crystal & symmetry & system & functional & remark & result \\
\hline
L12 Ag3In & - & - & PBEsol & not checked against measurements & ballistic conductance per area (across the (001) plane) 0.805 ×10¹⁵ S/m²; ballistic conductance per area (across the (110) plane) 0.854 ×10¹⁵ S/m²; ballistic conductance per area (across the (111) plane) 0.835 ×10¹⁵ S/m²; ballistic conductance per area (mean over all planes) 0.833 ×10¹⁵ S/m² \\
NbNiB & Cmcm & r²SCAN geometry, c < a < b setting & LAK & - & ballistic conductance per area (across the (001) plane) 0.502 ×10¹⁵ S/m²; ballistic conductance per area (across the (100) plane) 0.545 ×10¹⁵ S/m²; ballistic conductance per area (across the (010) plane) 0.274 ×10¹⁵ S/m²; ballistic conductance per area (across the (110) plane) 0.537 ×10¹⁵ S/m²; ballistic conductance per area (across the (101) plane) 0.517 ×10¹⁵ S/m²; ballistic conductance per area (across the (011) plane) 0.492 ×10¹⁵ S/m² \\
Ca3Hg2 & P4/mbm & after r2SCAN structural relaxation & PBEsol & - & ballistic conductance per area (across the (001) plane) 0.435 ×10¹⁵ S/m²; ballistic conductance per area (across the (100) plane) 0.397 ×10¹⁵ S/m²; ballistic conductance per area (across the (110) plane) 0.412 ×10¹⁵ S/m²; ballistic conductance per area (across the (101) plane) 0.461 ×10¹⁵ S/m²; ballistic conductance per area (across the (111) plane) 0.471 ×10¹⁵ S/m² \\
YNiGe2 & Cmcm & relaxed using the r2SCAN functional, a the shortest axis and b the longest & LAK & - & ballistic conductance per area (across the (001) plane) 0.556 ×10¹⁵ S/m²; ballistic conductance per area (across the (100) plane) 0.530 ×10¹⁵ S/m²; ballistic conductance per area (across the (010) plane) 0.385 ×10¹⁵ S/m²; ballistic conductance per area (across the (110) plane) 0.527 ×10¹⁵ S/m²; ballistic conductance per area (across the (101) plane) 0.535 ×10¹⁵ S/m²; ballistic conductance per area (across the (011) plane) 0.551 ×10¹⁵ S/m² \\
TiCu2P & I41/amd & r2SCAN structure & PBEsol & - & ballistic conductance per area (across the (001) plane) 0.354 ×10¹⁵ S/m²; ballistic conductance per area (across the (100) plane) 0.455 ×10¹⁵ S/m²; ballistic conductance per area (across the (110) plane) 0.487 ×10¹⁵ S/m²; ballistic conductance per area (across the (101) plane) 0.454 ×10¹⁵ S/m²; ballistic conductance per area (across the (111) plane) 0.486 ×10¹⁵ S/m² \\
Zr5Rh2In4 & Pbam & r²SCAN geometry, c < a < b setting & r²SCAN + spin-orbit coupling & - & ballistic conductance per area (across the (001) plane) 0.364 ×10¹⁵ S/m²; ballistic conductance per area (across the (100) plane) 0.111 ×10¹⁵ S/m²; ballistic conductance per area (across the (010) plane) 0.0735 ×10¹⁵ S/m²; ballistic conductance per area (across the (110) plane) 0.106 ×10¹⁵ S/m²; ballistic conductance per area (across the (101) plane) 0.335 ×10¹⁵ S/m²; ballistic conductance per area (across the (011) plane) 0.358 ×10¹⁵ S/m² \\
CaPdIn & Pnma & at the r2SCAN equilibrium geometry, lattice constants ordered b < a < c & r2SCAN & - & ballistic conductance per area (across the (001) plane) 0.344 ×10¹⁵ S/m²; ballistic conductance per area (across the (100) plane) 0.386 ×10¹⁵ S/m²; ballistic conductance per area (across the (010) plane) 0.542 ×10¹⁵ S/m²; ballistic conductance per area (across the (110) plane) 0.534 ×10¹⁵ S/m²; ballistic conductance per area (across the (101) plane) 0.379 ×10¹⁵ S/m²; ballistic conductance per area (across the (011) plane) 0.517 ×10¹⁵ S/m² \\
CaPd2Si2 & I4/mmm & after r2SCAN structural relaxation & HSE06 & - & ballistic conductance per area (across the (001) plane) 0.629 ×10¹⁵ S/m²; ballistic conductance per area (across the (100) plane) 0.673 ×10¹⁵ S/m²; ballistic conductance per area (across the (110) plane) 0.654 ×10¹⁵ S/m²; ballistic conductance per area (across the (101) plane) 0.678 ×10¹⁵ S/m²; ballistic conductance per area (across the (111) plane) 0.668 ×10¹⁵ S/m² \\